{"compound": "monoclinic Sc2AlGaO6", "space_group": "No. 8", "method": "DFT (PBE)", "conduction-band effective mass [m₀]": 0.55}
{"compound": "AuScO2", "space_group": "P63/mmc", "method": "RPBE", "conduction-band effective mass [m₀]": 0.63}
{"compound": "Sc2SeTe2", "system": "two-dimensional (2D) nanosheet, in-plane uniaxial ε = +2.4%, ⊥ shortest lattice translation", "method": "DFT (PBE)", "remark": "doubtful", "conduction-band effective mass [m₀]": 0.57}
{"compound": "α-AlF3", "method": "RPBE", "conduction-band effective mass [m₀]": 0.83}
{"compound": "rhombohedral InGa4P3As2", "space_group": "No. 160", "system": "ε_biax = +2% in the (10-10) plane, all other strains zero", "method": "DFT (PBEsol)", "conduction-band effective mass [m₀]": 0.04}
{"compound": "Ga3AlAs4", "space_group": "I-42m", "system": "+3% uniaxial strain along [100], other dimensions held", "method": "DFT (PBEsol)", "conduction-band effective mass [m₀]": 0.03}
{"compound": "monoclinic HfPtS2Se2", "space_group": "No. 10", "method": "optB88-vdW", "conduction-band effective mass [m₀]": 0.41}
{"compound": "orthorhombic SiO2", "space_group": "No. 63", "system": "ε_biax = +1% in the (100) plane, all other strains zero", "method": "DFT (r2SCAN)", "conduction-band effective mass [m₀]": 0.62, "measured": "SiO2 (amorphous): electron mass = 0.5 m_e (film, tunnelling effective mass, thermally grown thin oxide, Fowler-Nordheim tunnelling)"}
{"compound": "trigonal Mo2S3Se", "space_group": "No. 156", "system": "-3% biaxial strain parallel to (0001)", "method": "PBE+D3(BJ)", "conduction-band effective mass [m₀]": 0.46}
{"compound": "BN", "space_group": "P63/mmc", "system": "+2.4% biaxial strain in the (0001) plane", "method": "DFT (r2SCAN)", "conduction-band effective mass [m₀]": 0.57}
{"compound": "monoclinic Y2TaNbO8", "space_group": "No. 5", "method": "DFT (PBEsol)", "conduction-band effective mass [m₀]": 2.59}
{"compound": "orthorhombic Ca2In2O5", "space_group": "No. 46", "system": "-1% biaxial strain parallel to (001)", "method": "DFT (r2SCAN)", "conduction-band effective mass [m₀]": 0.35}